We ran r²SCAN on Co2PtNiSi2 (P-4m2, #115) and found that its volume per atom is 12.8 A^3/atom.